First-principles data

Crystal & Case & Functional & Remark & Smallest of the three pseudocubic lattice parameters [Å] & Middle pseudocubic lattice parameter [Å] & Longest edge of the pseudocubic cell [Å] \\
\hline
dual cation-doped m-Hf$_{0.5}$Zr$_{0.5}$O$_2$ (P21/c) with Gd on 3.12% and Ga on 3.12% of cation sites and charge-compensating vacancies on 1.56% of O sites & fully relaxed, single Hf$_{15}$Zr$_{15}$GdGaO$_{63}$ SQS & r²SCAN & not checked against measurements & 5.145 & 5.201 & 5.323 \\